Computed values

Calculations on a Ga atom (bonded to 4 O; 2.15 Å from the defect) at an O vacancy (charge +2; the missing O was bonded to 2 Ga and 1 Zn; nearest metals Ga at 2.1 Å, Ga at 2.5 Å, Zn at 2.6 Å, Ga at 2.9 Å and Ga at 3.3 Å) in amorphous Ga-Zn mixed oxide with a molar Ga-to-Zn ratio of 5:1 with DFT (r2SCAN) (remark: not checked against measurements; a learned potential made the glass; includes a lasting rearrangement of the glass; without the cell's charged background, about 0.2 eV higher per unit of positive charge; with the core hole its sign may differ) yield a Ga 1s binding energy shift without final-state effects, relative to the Ga average in the defect-free film of -0.13 eV and an initial-state chemical shift of the Ga 1s XPS binding energy from the same atom's defect-free value of 0.20 eV.
With DFT (r2SCAN), we obtain for a Ga atom (bonded to 4 O; 3.50 Å from the defect) at interstitial H (charge -1; as H on metal; nearest metals Ga at 1.5 Å, Ga at 2.7 Å, Ga at 2.9 Å, In at 3.2 Å and Ga at 3.3 Å) in amorphous In-Ga mixed oxide with a molar In-to-Ga ratio of 1:5 (remark: not checked against measurements; a learned potential made the glass; usually not the lowest form at this charge; includes a lasting rearrangement of the glass; without the cell's charged background, about 0.2 eV higher per unit of positive charge; with the core hole its sign may differ) a Ga 1s binding energy shift without final-state effects, relative to the Ga average in the defect-free film of -0.12 eV and an initial-state chemical shift of the Ga 1s XPS binding energy from the same atom's defect-free value of -0.02 eV.
With DFT (r2SCAN), we obtain for a Ga atom (with a share of the trapped electrons; neighbours O at 1.94, 1.97 and 2.06 Å; nearest metal Zn at 2.44 Å; 3.0 Å from the defect) at interstitial H (charge -1; as a hydroxyl; nearest metals Ga at 2.4 Å, Zn at 2.7 Å, Ga at 2.7 Å, Ga at 3.0 Å and Zn at 3.1 Å) in amorphous Ga-Zn mixed oxide with a molar Ga-to-Zn ratio of 2:1 (remark: not checked against measurements; a learned potential made the glass; metals trap two of the electrons; without the cell's charged background, about 0.2 eV higher per unit of positive charge; with the core hole its sign may differ) a Ga 1s binding energy shift without final-state effects, relative to the Ga average in the defect-free film of -0.01 eV and an initial-state chemical shift of the Ga 1s XPS binding energy from the same atom's defect-free value of -0.14 eV.